DFT results

Compound & Symmetry & System & Theory & Calculated VBM–CBM gap [eV] & measured \\
\hline
LiZnP (lithium zinc phosphide) & F$\bar{4}$3m, No. 216 & -0.75% [111] uniaxial strain & WC & 1.1 & unstrained LiZnP (half-Heusler, F-43m): band gap 2.04 eV \\